Calculated properties

Q: What does PET-OMat-S+D3(BJ) (machine-learned potential) give for Hf3Si3As8 (C2) (remark: without LO-TO splitting)?
A: The highest optical phonon frequency at Γ is 354 cm-1.

Q: What does DFT-PBE give for α-Zr (P63/mmc) (-1.5% biaxial strain in the (10-10) plane) (remark: without LO-TO splitting)?
A: The highest optical phonon frequency at Γ is 158 cm-1.

Task: estimate the PET-OMat-S (machine-learned potential) result for Sn2SSe (R-3m) (remark: without LO-TO splitting).
Answer: highest optical phonon frequency at Γ 169 cm-1

Task: estimate the WC result for InAlSb2 (indium aluminum antimonide) (P-4m2) (remark: without LO-TO splitting).
Answer: highest optical phonon frequency at Γ 308 cm-1